Simulation summary

Compound  Symmetry  System  Theory  Remark  Result  lab value
MoTe2  P-6m2  atomically thin sheet, 1L  LAK  -  ionization energy 4.89 eV  MoTe2 (P63/mmc): ionisation energy = 4.9 eV ((0001) face, photoemission)
Mg2Sc2Ir4B  I4/mmm  Sn_Mg defect, 1/8 substitution  r²SCAN+D3(BJ)  -  substitution energy 0.73 eV  -
Ta5Ru7  P-3m1  -  PET-OMat-S (machine-learned potential)  -  bulk modulus 246 GPa  -
TiMoNi4Si9  Cm  -  r2SCAN  -  density of states within about 0.4 eV of the Fermi level 0.366 states/eV per atom  -
Ta4FeP  P4/mcc  P_Fe (q = 0) defect, 24-atom simulation cell, with respect to the elemental phases  HSE06  doubtful: it includes the strain energy of another functional's geometry  defect formation energy -4.02 eV  -
CaTlBr3  -  In substituting for Ca in a sheet, 1 in 6  MACE-MPA-0 (machine-learned potential)  -  substitution energy 4.08 eV  -
VMo4  C2/m  (001) surface, 8.0 Å film  LDA  doubtful: it includes the strain energy of another functional's geometry  surface energy 3.58 J/m2  -
Sr2Ag6Sn  P-3m1  (10-10) surface, 10.3 Å film  vdW-DF2  -  work function 3.32 eV  -
PtPd2Cu  Cmcm  (110) surface, 10.8 Å film  HSE12s  doubtful  density of states within about 0.2 eV of the Fermi level 0.766 states/eV per atom  -
Ba2SiO2S2  P2_1/m  Cl_S defect (5-fold site), 1/8 substitution  PBEsol+D3(BJ)  doubtful: it includes the strain energy of another functional's geometry  substitution energy 0.93 eV  -
BaZnO2  Pna2_1  (010)-oriented surface, thickness t = 11.0 Å  MS0  doubtful: it includes the strain energy of another functional's geometry  surface energy 0.50 J/m2  -
CdHg5S2Se2Te2  C2  -  r2SCAN  doubtful  energy of formation -0.28 eV/atom  -